a Cr5B3(112)/TaIrTe4(001) junction was studied in r2SCAN+rVV10, where its work per unit area to separate the interface into two free surfaces equals 1.95 J m-2, its minimum interfacial distance equals 2.47 Å and its contact potential difference (CPD) equals -0.618 eV.